Calculated properties

Crystal	Symmetry	System	Theory	Remark	Result
ferroelectric NbLiO3	-	Mo in an interstitial position (Mo(i)), μ_i = μ_i(pure element) for every species	rev-vdW-DF2 with HSE06 band edges	a lower state may be missing; an unsure finite-size correction; the guest may have taken a host atom's site; not checked against measurements	formation energy for E_F in the middle of the band gap -2.48 eV; favored charge state for the Fermi level at the gap center 6 e
tetragonal TiBaO3	P4mm, tetragonal	Co-for-Ti substitution (Co(Ti)), μ_i = μ_i(pure element) for every species	rev-vdW-DF2 with HSE06 band edges	the perfect host is probably unstable at 0 K; not checked against measurements	formation energy for E_F in the middle of the band gap 7.68 eV; favored charge state for the Fermi level at the gap center -1 e
alpha-As2Se3	-	In-for-As substitution (In(As)), Wyckoff site 4e with 3 Se neighbors at an average distance of 2.42 Å, chemical potentials set to those of the pure elements	r²SCAN+rVV10 with HSE06 band edges	not checked against measurements	formation energy for E_F in the middle of the band gap -0.56 eV; favored charge state for the Fermi level at the gap center 0.00 e
InP	-	Mg-for-In substitution (Mg(In)), μ_i = μ_i(pure element) for every species	r²SCAN+rVV10 with HSE06 band edges	not checked against measurements	formation energy for E_F in the middle of the band gap -0.17 eV; favored charge state for the Fermi level at the gap center -1 e
fluorite CaF2	-	Sb-for-Ca substitution (Sb(Ca)), μ_i = μ_i(pure element) for every species	rev-vdW-DF2 with HSE06 band edges	not checked against measurements	formation energy for E_F in the middle of the band gap 6.24 eV; favored charge state for the Fermi level at the gap center 1 e
4H-SiC	-	Cd-for-Si substitution (Cd(Si)), Wyckoff site 2b, CN = 4 (C), d_avg = 1.89 Å, elemental reservoirs	DFT-HSE06	not checked against measurements	formation energy for E_F in the middle of the band gap 5.85 eV; favored charge state for the Fermi level at the gap center -2 e; formation energy (charge +1, Fermi level at VBM) 6.15 eV; formation energy (charge 0, Fermi level at VBM) 6.65 eV; formation energy (charge -1, Fermi level at VBM) 7.58 eV; formation energy (charge -2, Fermi level at VBM) 8.98 eV
GeSi3	P-4m2, tetragonal	Pt-for-Si substitution (Pt(Si)), ordered alloy, 1c site coordinated by 4 Si (mean distance 2.36 Å), elemental reservoirs	r²SCAN with HSE06 band edges	not checked against measurements	formation energy for E_F in the middle of the band gap 0.28 eV; favored charge state for the Fermi level at the gap center 0.00 e
monoclinic ZrO2	-	Sb-for-Zr substitution (Sb(Zr)), μ_i = μ_i(pure element) for every species	rev-vdW-DF2 with HSE06 band edges	not checked against measurements	formation energy for E_F in the middle of the band gap 7.19 eV; favored charge state for the Fermi level at the gap center 1 e
MgO	-	In-for-Mg substitution (In(Mg)), μ_i = μ_i(pure element) for every species	r²SCAN with HSE06 band edges	not checked against measurements	formation energy for E_F in the middle of the band gap 3.59 eV; favored charge state for the Fermi level at the gap center 1 e
InN	-	P-for-N substitution (P(N)), μ_i = μ_i(pure element) for every species	DFT-HSE06	an unsure finite-size correction; not checked against measurements	formation energy for E_F in the middle of the band gap 0.30 eV; favored charge state for the Fermi level at the gap center 0.00 e; formation energy (charge 0, Fermi level at VBM) 0.30 eV
2H-MoSe2	P63/mmc, hexagonal	O in an interstitial position (O(i)), μ_i = μ_i(pure element) for every species	r²SCAN+rVV10 with HSE06 band edges	a lower state may be missing; not checked against measurements	formation energy for E_F in the middle of the band gap 0.06 eV; favored charge state for the Fermi level at the gap center 0.00 e
ZrHfO4	Cmmm, orthorhombic	W-for-Zr substitution (W(Zr)), μ_i = μ_i(pure element) for every species	rev-vdW-DF2 with HSE06 band edges	not checked against measurements	formation energy for E_F in the middle of the band gap 4.07 eV; favored charge state for the Fermi level at the gap center 2 e
2H-MoS2	-	vanadium-for-Mo substitution, μ_i = μ_i(pure element) for every species	r²SCAN+rVV10 with HSE06 band edges	not checked against measurements	formation energy for E_F in the middle of the band gap -0.50 eV; favored charge state for the Fermi level at the gap center -1 e
AlN	-	Se-for-N substitution (Se(N)), μ_i = μ_i(pure element) for every species	DFT-HSE06	not checked against measurements	formation energy for E_F in the middle of the band gap 3.67 eV; favored charge state for the Fermi level at the gap center 1 e; formation energy (charge +1, Fermi level at VBM) 0.87 eV; formation energy (charge 0, Fermi level at VBM) 6.10 eV
α-Ga2O3	R-3c	Sc on Ga's site, with the pure elements as reservoirs	r²SCAN with HSE06 band edges	not checked against measurements	formation energy for E_F in the middle of the band gap -3.99 eV; favored charge state for the Fermi level at the gap center 0.00 e
Ge	-	Bi on a lattice site (Bi(Ge)), μ_i = μ_i(pure element) for every species	rev-vdW-DF2 with HSE06 band edges	an unsure finite-size correction; not checked against measurements	formation energy for E_F in the middle of the band gap 1.39 eV; favored charge state for the Fermi level at the gap center 1 e